First-principles data

Q: What does the study of a defect (r2SCAN, against HSE06's band edges) give for a Cr substitutional on Al (CrAl) in wurtzite aluminum nitride?
A: The defect's formation energy in mid-gap, under the growth that favours it is 1.72 eV.